Computed values

r2SCAN meta-GGA gives NiRhRuO₆ (P-31c) an average nickel spin moment with its induced spin polarisation included of 1.72 μ_B, an average rhodium spin moment with its induced spin polarisation included of 1.59 μ_B and an average ruthenium spin moment with its induced spin polarisation included of 2.69 μ_B. r2SCAN meta-GGA gives VNi2Pd (I4/mmm) an average vanadium spin moment with its induced spin polarisation included of 0.52 μ_B. r2SCAN meta-GGA predicts that Ag₂NiTi₂Se₆ (P-31m) has an average nickel spin moment with its induced spin polarisation included of 2 μ_B. r2SCAN meta-GGA gives LuFeO₃ (P6₃cm) an average iron spin moment with its induced spin polarisation included of 4.73 μ_B.